Computed values

BN (boron nitride), primary N recoil, hexagonal BN structure, bonded to 3 B, 192-atom cell at 0 K, at r2SCAN+rVV10's lattice, kicked about 3° off [-1010], 3° from pointing at a bonded neighbour, on a line that passes 0.1 Å from the B atom 1.4 Å ahead, one trajectory after a recoil of 88.7 eV by HSE06 on r2SCAN geometries (remark: not checked against measurements) -> stored energy of the relaxed damage 11.18 eV
4H-carborundum (P63mc), substitutional vanadium on the Si site neighboring a C self-interstitial, energetically preferred configuration in each charge state by DD-r2SCAN (remark: not checked against measurements) -> lowest principal value of the elastic dipole tensor for q = -1, EF = E_VBM (positive = expansive) 11.8 eV, elastic dipole P_mid (intermediate eigenvalue, positive for outward expansion of the crystal), charge -1, EF = VBM 11.8 eV, most positive principal value of the elastic dipole tensor for charge state -1, Fermi level pinned at the VBM (positive for an expansive defect) 37.4 eV